Calculated properties

| Compound | Symmetry | Case | Method | Remark | Result | experimental value |
|---|---|---|---|---|---|---|
| Ni3Al2Si | P2_12_12_1 | H_i defect | r²SCAN | - | binding energy of one added H atom -0.88 eV; volume that one added H atom takes up 3.0 Å³; change of the cell's net moment with one H atom added 0.00 μB | - |
| chloromagnesite (MgCl2) | - | - | r2SCAN+rVV10 | - | exfoliation energy 11.1 meV/Å² | - |
| GaN grown in a hydrogen ambient (10^0 bar, 1400 °C, anion share 1) with Mg at a doping level of 10^16.5 cm⁻³ and given a post-growth anneal at 800 °C | - | - | VASP (PBEsol with hybrid band edges) | hydrogen from H2 or its compound with the anion, whichever gives it the lower chemical potential | acceptor level 0.529 eV | - |
| Si: the Si(001) surface with 1 B, 1 P, 1 Si and 1 H added, structure a87fff | - | - | Our DFT code (PBEsol) | - | energy from the start -0.52 eV | - |
| GdBi2AuO6 | P2/m | - | r²SCAN | - | largest atomic moment 6.90 μB; magnetisation 0.00 T; lead of parallel spins over the best other order -1 meV per magnetic atom | - |
| TiN-gated stack of 1.8-nm-thick HfO2 on 0.7-nm-thick SiO2 with 1 O at the second atomic plane and with 3 of the O-plane sites and 4 of the contact-plane sites left empty | - | - | PBE | - | work of separation 8.97 J/m² | - |
| ThAs3N | P2_1/m | - | r²SCAN | - | energy of formation -0.8 eV per atom | - |
| AgCdInS3 | P1 | - | r²SCAN | - | electronic permittivity by r2SCAN 6.33 | - |
| Li2SnS3 | C2/c | - | DD-RSH-CAM with spin-orbit coupling | - | computed band gap 2.8 eV | band gap 2.38 eV (monoclinic) |
| La-first Y3Si5-on-Si stack (plane 1 Ga occupancy 3/3, N_dop = 3 × 10²⁰ cm⁻³) | - | - | PBE | - | work of separation 2.28 J/m² | - |
| Ba3ScTe5 | P6_3/mcm | - | r2SCAN+rVV10 | - | density 5.90 g/cm³; energy above competing phases -2 meV/atom; cohesive energy 4.43 eV/atom; states at Fermi level 0.15 per eV per atom | - |
| TiNbS4 | C2/m | - | r2SCAN+rVV10 | - | net moment 0.0 μB per atom | - |